Ti$_3$BBi (P6$_3$/mmc) by r2SCAN meta-GGA → number of electrons in occupied 3d states per Ti atom 3.0, centre of gravity of the occupied Ti 3d states with respect to the Fermi energy -1.97 eV, number of electrons in occupied 2p states per B atom 2.5, centre of gravity of the occupied B 2p states with respect to the Fermi energy -3.11 eV, number of electrons in occupied 6s states per Bi atom 1.6, centre of gravity of the occupied Bi 6s states with respect to the Fermi energy -12.21 eV
WRu$_6$Al$_5$ (Cmmm) by r2SCAN meta-GGA → number of electrons in occupied 5d states per W atom 4.5, centre of gravity of the occupied W 5d states with respect to the Fermi energy -3.70 eV, number of electrons in occupied 4d states per Ru atom 7.5, centre of gravity of the occupied Ru 4d states with respect to the Fermi energy -2.36 eV, number of electrons in occupied 3p states per Al atom 2.0, centre of gravity of the occupied Al 3p states with respect to the Fermi energy -3.71 eV
Pd$_7$SnSb$_2$Te$_2$ (I4/mmm) by r2SCAN meta-GGA → number of electrons in occupied 5s states per Sb atom 1.7, centre of gravity of the occupied Sb 5s states with respect to the Fermi energy -9.75 eV, number of electrons in occupied 5p states per Sb atom 3.2, centre of gravity of the occupied Sb 5p states with respect to the Fermi energy -3.40 eV, number of electrons in occupied 5s states per Te atom 1.8, centre of gravity of the occupied Te 5s states with respect to the Fermi energy -11.62 eV
Ca5Mg4In (P4/mmm) by r2SCAN meta-GGA → number of electrons in occupied 5s states per In atom 1.7, centre of gravity of the occupied In 5s states with respect to the Fermi energy -5.13 eV, number of electrons in occupied 5p states per In atom 3.1, centre of gravity of the occupied In 5p states with respect to the Fermi energy -1.39 eV
Sc$_2$Pd$_4$GaAl (P-3m1) by r2SCAN meta-GGA → number of electrons in occupied 4p states per Ga atom 2.3, centre of gravity of the occupied Ga 4p states with respect to the Fermi energy -3.13 eV, number of electrons in occupied 3p states per Al atom 2.2, centre of gravity of the occupied Al 3p states with respect to the Fermi energy -3.12 eV
NH$_4$ZnBP$_2$O$_8$ (P-1) by r2SCAN meta-GGA → number of electrons in occupied 2p states per B atom 1.1, band center ε_2p − E$_{VBM}$ of occupied B states -6.76 eV, number of electrons in occupied 3p states per P atom 1.1, band center ε_3p − E$_{VBM}$ of occupied P states -5.34 eV, number of electrons in occupied 2p states per O atom 5.1, band center ε_2p − E$_{VBM}$ of occupied O states -2.95 eV
Ac$_2$CdRuO$_6$ (P2$_1$/c) by r2SCAN meta-GGA → number of electrons in occupied 4d states per Ru atom 5.8, band center ε_4d − E$_{VBM}$ of occupied Ru states -3.88 eV, number of electrons in occupied 2p states per O atom 4.8, band center ε_2p − E$_{VBM}$ of occupied O states -3.90 eV
Ti$_6$AuGa (Pm-3) by r2SCAN meta-GGA → number of electrons in occupied 4p states per Ga atom 2.8, centre of gravity of the occupied Ga 4p states with respect to the Fermi energy -2.45 eV
Sc$_2$Rh (I4/mcm) by r2SCAN meta-GGA → number of electrons in occupied 3d states per Sc atom 1.7, centre of gravity of the occupied Sc 3d states with respect to the Fermi energy -1.85 eV, number of electrons in occupied 4d states per Rh atom 8.4, centre of gravity of the occupied Rh 4d states with respect to the Fermi energy -2.96 eV
Pb(XeF$_2$)$_3$(AsF$_6$)$_2$ (C2/m) by r2SCAN+rVV10 → number of electrons in occupied 4p states per As atom 0.9, band center ε_4p − E$_{VBM}$ of occupied As states -5.32 eV, number of electrons in occupied 5p states per Xe atom 4.6, band center ε_5p − E$_{VBM}$ of occupied Xe states -2.05 eV, number of electrons in occupied 2p states per F atom 5.5, band center ε_2p − E$_{VBM}$ of occupied F states -2.60 eV
Pb2NpO5 (Immm) by r2SCAN+U → number of electrons in occupied 5f states per Np atom 3.5, band center ε_5f − E$_{VBM}$ of occupied Np states -1.62 eV, number of electrons in occupied 2p states per O atom 4.7, band center ε_2p − E$_{VBM}$ of occupied O states -2.38 eV
Ba8As5O (I-4) by r2SCAN+rVV10 → number of electrons in occupied 5p states per Ba atom 6.0, centre of gravity of the occupied Ba 5p states with respect to the Fermi energy -12.95 eV, number of electrons in occupied 4s states per As atom 1.8, centre of gravity of the occupied As 4s states with respect to the Fermi energy -8.73 eV, number of electrons in occupied 4p states per As atom 4.7, centre of gravity of the occupied As 4p states with respect to the Fermi energy -0.74 eV